[r2SCAN] Fe3Ga2Si4 [Cmcm]: E_f = -0.14 eV per atom
[RPA@r2SCAN] tetragonal V3Al [P4/mmm, #123]: E_f = -0.15 eV per atom
[LAK] trigonal ZrTa2SiC4 [P3m1, #156]: density of states within about 0.2 eV of the Fermi energy = 0.561 states/eV per atom
[SCAN] rhombohedral NiPbCl6 [R-3, #148] (remark: doubtful: it includes the strain energy of another functional's geometry): E_f = -0.83 eV per atom